We ran PBEsol on rescaled r²SCAN geometries on the F-S pair (F off-centre on a vacant Ru site and S on Ru's site) in Ru in P6$_{3}$/mmc (supercell with 96 lattice sites) (remark: the same calculation in r2SCAN missed its lab check on indium's pairs in Cu and Ag; may include binding to the vacancy beside F; the two sharing one site, which wasn't tried, may be lower; the interaction reaches far, so further shells and periodic images may matter) and found that its maximum binding energy among the configurations examined (attraction positive) is 1.353 eV.

We ran RPBE on rescaled r²SCAN geometries on the H-O pair (interstitial H and interstitial O) in Mo in Im$\bar{3}$m (2.38 Å pair in a 108-site cell, first shells of 4 Mo for H and 4 Mo for O, 1 host atom common to both) (remark: not checked against measurements) and found that its binding energy E$_{b}$ (positive values indicate an attractive interaction) is 0.229 eV.

When one Hf atom on free-standing monolayer h-BN with a 21.8° tilt boundary of pentagons and heptagons, with N-N bonds is calculated with RPBE on r²SCAN+rVV10 geometries (remark: the same calculation in r2SCAN+rVV10 missed its lab check), the E$_{ads}$ at the most favorable site, referenced to the isolated atom, positive for binding is 4.48 eV and the energy at the most stable site relative to an adatom on the pristine sheet is -4.36 eV.

We ran PBEsol on rescaled r²SCAN geometries on the C-O pair (C off-centre on a vacant Ni site and O off-centre on a vacant Ni site) in NiAl in Pm$\bar{3}$m (CsCl structure type, 108-site cell, pair separation 5.20 Å (site separation 4.96 Å), no common host neighbour, C with 1 Ni and 4 Al neighbours, O with 4 Al and 1 Ni neighbours) (remark: not checked against measurements; the lone C has another site of nearly the same energy; may include binding to the vacancies beside the guests) and found that its binding energy E$_{b}$ (positive values indicate an attractive interaction) is 0.074 eV.